Simulation summary

[rev-vdW-DF2] the reaction Sc(acac)2* + H* → Sc(acac)* + Hacac* on Al/Sc-terminated Al3Sc(111), Hacac: acetylacetone (enol), acac: acetylacetonate (remark: the saddle is only one stage's, and another may be higher; the barrier may be too low, as DFT didn't follow the whole path; DFT didn't follow the whole path; the saddle is mainly another motion than the bond's breaking): Sc-O distance in the transition state (breaking bond) = 3.88 Å, O-H distance in the transition state (forming bond) = 0.99 Å, magnitude of the transition state's imaginary frequency (rigid slab) = 106 cm-1, net Bader charge on the adsorbate in the transition state = -0.78 e, zero-point correction to the forward barrier = 0.13 eV